Compound & Space group & Functional & Computed electronic band gap [eV] \\
\hline
potassium hafnium niobium nitride (KHf4Nb2N9) & C2/m & revTPSS & 2.35 \\
Li5TaO5 & C2/m & an optimally tuned hybrid with spin-orbit coupling & 6.57 \\